According to vdW-DF-cx, an Y-for-La substitution (site 2 of 2) in cubic La$_2$O$_3$ (1 out of 16) has a ΔE$_{sub}$ of -0.33 eV.